{"compound": "zirconium iron oxide (ZrFe5O3)", "space_group": "P31m", "system": "using the ZrTi5O3 cell parameters", "method": "DFT-r2SCAN", "remark": "without LO-TO splitting", "top optical phonon [cm⁻¹]": 535}
{"compound": "MgPbC4N4S4", "space_group": "I-4", "system": "using the MgHgC4N4S4 cell parameters", "method": "DFT-r2SCAN", "remark": "without LO-TO splitting", "top optical phonon [cm⁻¹]": 2196}
{"compound": "Y2CF2", "space_group": "P-3m1", "method": "DFT-r2SCAN", "remark": "without LO-TO splitting", "top optical phonon [cm⁻¹]": 550}
{"compound": "NaFeO6Cl", "space_group": "P312", "method": "DFT-HSE06", "remark": "without LO-TO splitting", "top optical phonon [cm⁻¹]": 851}
{"compound": "Nb2Co intermetallic", "space_group": "I4/mmm", "method": "PET-OMat-S (machine-learned potential)", "remark": "without LO-TO splitting", "top optical phonon [cm⁻¹]": 224}
{"compound": "Zr3CN2", "space_group": "Cm", "method": "DFT-PBEsol", "remark": "without LO-TO splitting", "top optical phonon [cm⁻¹]": 567}
{"compound": "ZrRhSb", "space_group": "F-43m", "method": "DFT-PBEsol", "remark": "without LO-TO splitting", "top optical phonon [cm⁻¹]": 211}
{"compound": "B19 WIr", "system": "+0.8% biaxial strain parallel to (001)", "method": "PET-OMat-S (machine-learned potential)", "remark": "without LO-TO splitting", "top optical phonon [cm⁻¹]": 177}